First-principles data

atomistic model 2 of SiO2 on the (001) surface of silicon, O vacancy with added H (charge -1; 1.1 Å into the Si from the interface; nearest its centre are H at 1.5 Å, Si at 1.6 Å and Si at 1.7 Å) in a stack by PBEsol on HSE06 geometries (remark: atoms' shifts narrowly missed their lab check; one small model of the interface; the passivant doesn't stay bonded at the defect) → initial-state O 1s binding-energy shift caused by the defect (one atom 4.4 Å from the defect's centre) -0.25 eV, initial-state Si 2p binding-energy shift caused by the defect (one atom 4.5 Å from the defect's centre, the 3rd highest in value of 3 sorts there) -1.93 eV, initial-state Si 2p binding-energy shift caused by the defect (one atom 4.5 Å from the defect's centre, the 2nd highest in value of 3 sorts there) -0.46 eV, initial-state Si 2p binding-energy shift caused by the defect (one atom 4.5 Å from the defect's centre, the highest in value of 3 sorts there) -0.27 eV, initial-state O 1s binding-energy shift caused by the defect (one atom 4.9 Å from the defect's centre) -0.30 eV
all-amorphous HfO2-on-SiO2 stack, interstitial H (charge +1; 2.3 Å into the amorphous SiO2 from the interface; nearest its centre are H at 0.0 Å, O at 1.0 Å and Si at 2.3 Å) in a stack by PBEsol on HSE06 geometries (remark: atoms' shifts narrowly missed their lab check; one small model of the interface; includes a wider rearrangement of the stack; atoms move off their sites) → initial-state O 1s binding-energy shift caused by the defect (one atom 3.1 Å from the defect's centre) 0.50 eV, initial-state Si 2p binding-energy shift caused by the defect (one atom 3.1 Å from the defect's centre) 0.38 eV, initial-state O 1s binding-energy shift caused by the defect (one atom 3.2 Å from the defect's centre) 0.60 eV, initial-state O 1s binding-energy shift caused by the defect (one atom 3.4 Å from the defect's centre, the lower in value of 2 sorts there) 0.27 eV, initial-state O 1s binding-energy shift caused by the defect (one atom 3.4 Å from the defect's centre, the higher in value of 2 sorts there) 0.46 eV, initial-state O 1s binding-energy shift caused by the defect (one atom 3.5 Å from the defect's centre) 0.46 eV
orthorhombic Hf0.5Zr0.5O2(100)/amorphous SiO2 stack, O vacancy (charge 0; 5.7 Å into the orthorhombic Hf0.5Zr0.5O2 from the interface; nearest its centre are Hf at 2.0 Å, Zr at 2.1 Å and Hf at 2.1 Å) in a stack by PBEsol on HSE06 geometries (remark: atoms' shifts narrowly missed their lab check; one small model of the interface; the alloy is an ordered stand-in) → initial-state O 1s binding-energy shift caused by the defect (one atom 3.4 Å from the defect's centre) 0.00 eV, initial-state Zr 3d binding-energy shift caused by the defect (one atom 3.5 Å from the defect's centre) -0.06 eV, initial-state O 1s binding-energy shift caused by the defect (one atom 3.6 Å from the defect's centre) 0.01 eV
all-amorphous Al2O3-on-SiO2 stack, O vacancy (charge +2; 4.4 Å into the amorphous Al2O3 from the interface; nearest its centre are O at 1.6 Å, Al at 1.8 Å and Al at 1.9 Å) in a stack by PBEsol on HSE06 geometries (remark: atoms' shifts narrowly missed their lab check; one small model of the interface; includes a wider rearrangement of the stack) → initial-state O 1s binding-energy shift caused by the defect (one atom 3.4 Å from the defect's centre, the lower in value of 2 sorts there) 0.87 eV, initial-state O 1s binding-energy shift caused by the defect (one atom 3.4 Å from the defect's centre, the higher in value of 2 sorts there) 0.97 eV, initial-state O 1s binding-energy shift caused by the defect (one atom 3.5 Å from the defect's centre, the lower in value of 2 sorts there) 0.73 eV, initial-state O 1s binding-energy shift caused by the defect (one atom 3.5 Å from the defect's centre, the higher in value of 2 sorts there) 1.01 eV, initial-state Al 2p binding-energy shift caused by the defect (one atom 3.5 Å from the defect's centre) 1.51 eV
SiO2/strained-Si0.5Ge0.5(001) (in-plane lattice constant of Si), Si dangling bond (backed by two Si and one Ge) (charge -1; 0.5 Å into the Si0.5Ge0.5 from the interface; nearest its centre are Si at 0.0 Å, Si at 2.4 Å and Si at 2.4 Å) in a stack by PBEsol on HSE06 geometries (remark: atoms' shifts narrowly missed their lab check; one small model of the interface; the alloy is an ordered stand-in) → initial-state O 1s binding-energy shift caused by the defect (one atom 3.4 Å from the defect's centre) -0.30 eV, initial-state Si 2p binding-energy shift caused by the defect (one atom 3.6 Å from the defect's centre) -0.25 eV, initial-state Ge 2p binding-energy shift caused by the defect (one atom 3.7 Å from the defect's centre) -0.37 eV, initial-state Si 2p binding-energy shift caused by the defect (one atom 3.8 Å from the defect's centre) -0.36 eV, initial-state O 1s binding-energy shift caused by the defect (one atom 3.8 Å from the defect's centre) -0.29 eV, initial-state O 1s binding-energy shift caused by the defect (one atom 4.0 Å from the defect's centre) -0.26 eV
SiO2/strained-Si0.75Ge0.25(001) (in-plane lattice constant of Si), O vacancy (charge 0; 4.5 Å into the amorphous SiO2 from the interface; nearest its centre are Si at 1.3 Å, Si at 1.3 Å and O at 2.2 Å) in a stack by PBEsol on HSE06 geometries (remark: atoms' shifts narrowly missed their lab check; one small model of the interface; the alloy is an ordered stand-in) → initial-state O 1s binding-energy shift caused by the defect (one atom 2.6 Å from the defect's centre) 0.03 eV, initial-state Si 2p binding-energy shift caused by the defect (one atom 3.6 Å from the defect's centre) 0.08 eV, initial-state Si 2p binding-energy shift caused by the defect (one atom 3.7 Å from the defect's centre) 0.09 eV, initial-state O 1s binding-energy shift caused by the defect (one atom 3.8 Å from the defect's centre) -0.05 eV, initial-state Si 2p binding-energy shift caused by the defect (one atom 4.0 Å from the defect's centre, the lower in value of 2 sorts there) -0.03 eV, initial-state Si 2p binding-energy shift caused by the defect (one atom 4.0 Å from the defect's centre, the higher in value of 2 sorts there) 0.10 eV
4H-SiC(1-100) with an overlayer of SiO2, interstitial H (charge -1; 0.6 Å into the amorphous SiO2 from the interface; nearest its centre are H at 0.0 Å, O at 1.0 Å and C at 1.9 Å) in a stack by PBEsol on HSE06 geometries (remark: atoms' shifts narrowly missed their lab check; one small model of the interface; the H stays a proton, with its electrons on the stack's own atoms) → initial-state O 1s binding-energy shift caused by the defect (one atom 3.3 Å from the defect's centre, the lower in value of 2 sorts there) -1.04 eV, initial-state O 1s binding-energy shift caused by the defect (one atom 3.3 Å from the defect's centre, the higher in value of 2 sorts there) -0.43 eV, initial-state Si 2p binding-energy shift caused by the defect (one atom 3.4 Å from the defect's centre) -0.42 eV
all-amorphous Al2O3-on-InGaZn4O7 stack, Al on Zn's site with added H (charge +2; 2.2 Å into the amorphous InGaZn4O7 from the interface; nearest its centre are O at 1.6 Å, Zn at 2.1 Å and Al at 2.3 Å) in a stack by PBEsol on HSE06 geometries (remark: atoms' shifts narrowly missed their lab check; one small model of the interface; includes a wider rearrangement of the stack) → initial-state O 1s binding-energy shift caused by the defect (one atom 2.8 Å from the defect's centre) 0.55 eV, initial-state Zn 2p binding-energy shift caused by the defect (one atom 3.4 Å from the defect's centre, the lower in value of 2 sorts there) 0.41 eV, initial-state Zn 2p binding-energy shift caused by the defect (one atom 3.4 Å from the defect's centre, the higher in value of 2 sorts there) 0.86 eV, initial-state O 1s binding-energy shift caused by the defect (one atom 3.7 Å from the defect's centre) 0.55 eV, initial-state O 1s binding-energy shift caused by the defect (one atom 3.8 Å from the defect's centre) 0.58 eV, initial-state O 1s binding-energy shift caused by the defect (one atom 4.2 Å from the defect's centre) 0.21 eV
Al2O3 on GaN(0001), O vacancy (charge +2; 3.6 Å into the amorphous Al2O3 from the interface at the Ga face (0001) of GaN; nearest its centre are O at 2.1 Å, Al at 2.1 Å and Al at 2.1 Å) in a stack by PBEsol on HSE06 geometries (remark: atoms' shifts narrowly missed their lab check; one small model of the interface; the glass has partly ordered; includes a wider rearrangement of the stack) → initial-state O 1s binding-energy shift caused by the defect (one atom 2.6 Å from the defect's centre) 1.33 eV, initial-state Al 2p binding-energy shift caused by the defect (one atom 2.6 Å from the defect's centre) 0.83 eV, initial-state O 1s binding-energy shift caused by the defect (one atom 2.7 Å from the defect's centre) 0.97 eV, initial-state Al 2p binding-energy shift caused by the defect (one atom 2.7 Å from the defect's centre) 0.60 eV, initial-state Al 2p binding-energy shift caused by the defect (one atom 2.9 Å from the defect's centre) 0.80 eV, initial-state O 1s binding-energy shift caused by the defect (one atom 2.9 Å from the defect's centre) 0.85 eV
amorphous HfO2 on amorphous InGaZnO4, Al on Ga's site with added H (charge +1; 6.1 Å into the amorphous InGaZnO4 from the interface; nearest its centre are Al at 1.2 Å, H at 1.2 Å and O at 1.4 Å) in a stack by PBEsol on HSE06 geometries (remark: atoms' shifts narrowly missed their lab check; one small model of the interface) → initial-state O 1s binding-energy shift caused by the defect (one atom 1.4 Å from the defect's centre) 0.31 eV, initial-state O 1s binding-energy shift caused by the defect (one atom 2.0 Å from the defect's centre) 0.11 eV, initial-state O 1s binding-energy shift caused by the defect (one atom 2.1 Å from the defect's centre, the lower in value of 2 sorts there) -0.09 eV, initial-state O 1s binding-energy shift caused by the defect (one atom 2.1 Å from the defect's centre, the higher in value of 2 sorts there) 1.63 eV, initial-state O 1s binding-energy shift caused by the defect (one atom 2.9 Å from the defect's centre) 0.13 eV, initial-state Ga 2p binding-energy shift caused by the defect (one atom 2.9 Å from the defect's centre) 0.28 eV
monolayer WS2 capped with amorphous HfO2, O dangling bond (backed by three Hf) (charge -1; 2.0 Å into the amorphous HfO2 from the interface; nearest its centre are O at 0.0 Å, Hf at 2.2 Å and Hf at 2.2 Å) in a stack by PBEsol on HSE06+D3(BJ) geometries (remark: atoms' shifts narrowly missed their lab check; one small model of the interface) → initial-state O 1s binding-energy shift caused by the defect (one atom 0.0 Å from the defect's centre) -1.54 eV, initial-state Hf 4f binding-energy shift caused by the defect (mean over 2 atoms 2.2 Å from the defect's centre) -0.25 eV, initial-state Hf 4f binding-energy shift caused by the defect (one atom 2.3 Å from the defect's centre) -0.19 eV, initial-state O 1s binding-energy shift caused by the defect (one atom 2.6 Å from the defect's centre) -0.15 eV, initial-state O 1s binding-energy shift caused by the defect (one atom 2.8 Å from the defect's centre) -0.22 eV, initial-state O 1s binding-energy shift caused by the defect (one atom 2.9 Å from the defect's centre) -0.27 eV